Computed values

Within MACE-MPA-0 (machine-learned potential), the (100) surface of aluminum orthoarsenate (AlAsO4) (Cmmm, no. 65) (15.0 Å film) is found to have a surface energy of 1.78 J/m2. The (101) surface of Nb5Mn (P4/mmm, no. 123) (9.1 Å film) was studied in HSE06, where its calculated band gap equals 0.00 eV.